We ran optB88-vdW on trigonal CsInW2O8 (P-3m1) (-1% biaxial strain in the (10-10) plane) and found that its calculated Eg is 4.68 eV. When trigonal AlB2N3 (P3m1) (-1% biaxial strain in the (11-20) plane) is calculated with PBE0, the calculated Eg is 5.11 eV. We ran r²SCAN on trigonal B4P2AsSb (P3m1) and found that its calculated Eg is 0.24 eV. We ran r2SCAN+rVV10 on CdGa4Bi4Te (R3m) and found that its calculated Eg is 0.00 eV. We ran GGA-PBEsol on trigonal CdPbTeO6 (P312) (on the lattice of CdSnTeO6) and found that its calculated Eg is 0.84 eV. When tetragonal PdIn2 (P4/mmm) is calculated with r²SCAN, the calculated Eg is 0.00 eV. We ran HSEsol on tetragonal ordered Ta0.5Nb0.5Co3Al2 (I4/mmm) (-2.25% biaxial strain in the (001) plane) and found that its calculated Eg is 0.00 eV. In experiments on unstrained Cu2ZnGeSe4 (tetragonal), the band gap is 1.63 eV. We ran PBEsol0 on stannite CZGeSe (I-42m) (-3.6% uniaxial strain along [100]) and found that its calculated Eg is 1.52 eV.